- transition state of the gas-phase silylation Ir(Me-amd)(CO)2 + Si2H6 → Ir(SiH3)(CO)2 + SiH3N(C(CH3)(NCH3))(CH3), singlet path, step 1 of 2; Me-amd: N,N'-dimethylacetamidinate: ωB97X-D3(BJ) imag. freq. (abs. value) 207 cm^-1, Hirshfeld charge of the first reactant fragment 0.15 e